PET-OMat-S (machine-learned potential) gives ZnMgCdTe3 (Cc) an isotropic aggregate VS of 1.788 km/s and a Debye temperature derived from elastic moduli of 185.0 K. r2SCAN+rVV10 predicts that GeSb2S4 (R-3m) (-1% (0001) biaxial strain) has an out-of-plane strain normal to (0001) of 0.898 %. PET-OMat-S (machine-learned potential) predicts that Ga3Al2P3Sb2 (Imm2) (-3% biaxial strain in the (001) plane) (remark: without LO-TO splitting) has a highest Γ-point phonon frequency of 416 cm⁻¹. HSE06 gives gamma′-Co3Ta (-0.75% (001) biaxial strain) a calculated energy gap of 0.0 eV. BEEF-vdW predicts that Ca3Ag2Ga (Cmmm) has a DOS near EF (about ±0.2 eV) of 0.577 states/eV per atom. PBEsol predicts that Ta3C2As (P63/mmc) (remark: without LO-TO splitting) has a highest Γ-point phonon frequency of 619 cm⁻¹. Measurements on SnNiHf (half-Heusler, F-43m) find a band gap of 0.22 eV (approximate, undoped). HSE06 gives SnNiHf (P63/mmc) a calculated energy gap of 0.0 eV. r2SCAN+D3(BJ)-ATM predicts that TiHf2B6 (P6/mmm) has a calculated energy gap of 0.0 eV.